YSc2 (R-3m, rhombohedral) by HISS+SOC => mean atomic volume 28.6 A^3/atom
SrClBr (R-3m, rhombohedral) by hybrid DFT (HSE06) => mean atomic volume 31.4 A^3/atom
FeSi-type RuSi by DFT (PBEsol) => mean atomic volume 12.9 A^3/atom
Hg4SeTe3 (R-3m, rhombohedral) by DFT (r2SCAN) => mean atomic volume 27.1 A^3/atom